Calculated properties

When an O atom (bonded to 2 In and 2 Zn; 2.60 Å from the defect) at an O vacancy (charge +2; the missing O was bonded to 4 In; nearest metals In at 2.1 Å, In at 2.2 Å, In at 2.4 Å, In at 2.8 Å and Zn at 3.0 Å) in amorphous In-Zn oxide (In:Zn = 1:2) is calculated with HSE06 on r2SCAN geometries (remark: such values missed their lab check; a learned potential made the glass; includes a lasting rearrangement of the glass), the C_Q(¹⁷O) is -3.70 MHz.